DFT results

PET-MAD-S 1.6 (machine-learned potential) predicts that Ag2CuBi3 (P3m1) (remark: doubtful: it relaxed to a cell whose proportions differ from the given one's by over 8%; without LO-TO splitting) has a highest phonon wavenumber at q = 0 (without LO–TO splitting) of 193 cm⁻¹.